Calculations on a surface Ir atom (bonded to 9 Ir, and to W of the adsorbate; level with the adsorbate-free surface's top heavy atom) beside intact adsorbed WOCl4 on clean (111) surface of iridium (coverage 0.98 per nm²) with r2SCAN+rVV10 (remark: partly dissociated, with a bond stretched by over 18%; at best metastable, as a reacted form is lower) yield a shortest bond length Ir-Ir of 2.69 Å, a longest bond length Ir-Ir of 2.82 Å and a bond length Ir-W (to the adsorbate) of 2.50 Å.